Simulation summary

r2SCAN+D3(BJ) predicts that Mg2BiTe2 [P63/mmc] (remark: doubtful: it includes the strain energy of another functional's geometry) has a formation energy of -0.33 eV per atom.
SevenNet-l3i5 (machine-learned potential) gives Re1 Se4 W1 [P-6m2, no. 187] (remark: doubtful: it includes the strain energy of another functional's geometry) a formation energy of -0.30 eV per atom.
PBE gives TiSiN [I41md] a formation energy of -0.49 eV per atom.
PBE+U gives B1 Gd1 Pt3 [P6/mmm, no. 191] a formation energy of -0.74 eV per atom.
PBEsol gives Ni1 W2 [Fm-3m, no. 225] a formation energy of 0.81 eV per atom.
r²SCAN predicts that O5 Si1 W1 [I4mm, no. 107] (remark: doubtful: it includes the strain energy of another functional's geometry) has a formation energy of -2.32 eV per atom.
MACE-MPA-0+D3(BJ) (machine-learned potential) gives Bi1 La1 O1 S2 [P4/nmm, no. 129] a formation energy of -1.95 eV per atom.
PET-OMat-S (machine-learned potential) predicts that a 2D sheet of Hf1 S2 Se2 Ta1 has a formation energy of -1.17 eV per atom.
LAK predicts that Bi1 Pb1 [P-6m2, no. 187] has a formation energy of 0.16 eV per atom.
r²SCAN predicts that InGaO3 [R32] (remark: doubtful: it includes the strain energy of another functional's geometry) has a formation energy of -1.93 eV per atom.
PET-OMat-S (machine-learned potential) gives CoCu3 [Cmme] a formation energy of 0.08 eV per atom.
PBEsol gives α-CsSb [P212121] a formation energy of -0.47 eV per atom.
LAK gives Au6 Cd1 Li1 [P4/mmm, no. 123] (remark: doubtful: it includes the strain energy of another functional's geometry) a formation energy of -0.15 eV per atom.
PBE gives Al1 Fe1 Tb1 [Amm2, no. 38] a formation energy of -0.28 eV per atom.
PBEsol predicts that C2 Ca1 Cd1 O6 [R-3, no. 148] has a formation energy of -1.87 eV per atom.
rev-vdW-DF2 gives Pt3 S1 Se7 V1 [P3m1, no. 156] a formation energy of -0.46 eV per atom.
optB86b-vdW predicts that HfNbSe4 [C2/m] (remark: doubtful: it includes the strain energy of another functional's geometry) has a formation energy of -1.05 eV per atom.
PBE predicts that C2 Mn1 V2 [Pbam, no. 55] has a formation energy of -0.19 eV per atom.
PBEsol gives BaB12Si [P4/mmm] a formation energy of 0.03 eV per atom.
PW91 predicts that InGa2BN4 [P3m1] (remark: doubtful: it includes the strain energy of another functional's geometry) has a formation energy of -0.07 eV per atom.
PET-OMat-S (machine-learned potential) predicts that Pb3 S1 Se2 Sn1 Te1 [Fmmm, no. 69] has a formation energy of -0.47 eV per atom.
r²SCAN predicts that Al1 Ga5 N6 [Cm, no. 8] (remark: doubtful: it includes the strain energy of another functional's geometry) has a formation energy of -0.78 eV per atom.
LDA predicts that C6 Cr2 Ta3 V1 [P3, no. 143] (remark: doubtful: it includes the strain energy of another functional's geometry) has a formation energy of 0.07 eV per atom.
LDA predicts that anatase hafnium dioxide [I41/amd, no. 141] (remark: doubtful: it includes the strain energy of another functional's geometry) has a formation energy of -3.91 eV per atom. Experiment gives HfO2 (phase not stated) a formation enthalpy of -271.1 kcal/mol (298 K).
PBE gives SrCd2As2 [P-3m1] (remark: doubtful: it includes the strain energy of another functional's geometry) a formation energy of -0.61 eV per atom.
PBE+D3(BJ) gives ordered HfS1.5Se0.5 [P3m1, no. 156] a formation energy of -1.61 eV per atom.
PBEsol predicts that IrNi3Ge2Si2 [Pm] has a formation energy of -0.49 eV per atom.
PBEsol gives ordered ZnS0.5Te0.5 [P3m1, no. 156] a formation energy of -0.53 eV per atom.
LDA gives Ag1 Li1 S1 [F-43m, no. 216] a formation energy of -0.75 eV per atom.
r2SCAN+D3(BJ) predicts that Se5 Te1 Zr3 [P3m1, no. 156] has a formation energy of -1.49 eV per atom.
PBEsol predicts that O8 S1 Te3 Y8 [P4/mmm, no. 123] has a formation energy of -3.09 eV per atom.
PBEsol predicts that I1 P1 Zn2 [P-6m2, no. 187] has a formation energy of -0.14 eV per atom.